At the transition-state theory on rev-vdW-DF2//r2SCAN+rVV10 (no better than guessing on published processes) level, the initial uptake of Mo(CO)6 after the inhibitor ethanol (100 Pa; a full layer wherever it stays) on bare Mo(110) versus amorphous Si3N4 with 4.3 NH2 and 4.3 NH per nm² (precursor at 10 Pa) (remark: this method missed its lab check on sticking probabilities; first steps on ideal surfaces, not a film's selectivity; one patch of a glass that a learned potential made; the slab has a lower form; this approach missed its lab check on selectivity; uptake on Mo(110) is rough; uptake on Si3N4 is rough) shows a log10 of the Mo(110)/Si₃N₄ uptake rate ratio at 150 °C of -14.7, a log10 of the Mo(110)/Si₃N₄ uptake rate ratio at 250 °C of -12.4 and a log10 of the Mo(110)/Si₃N₄ uptake rate ratio at 350 °C of -10.9.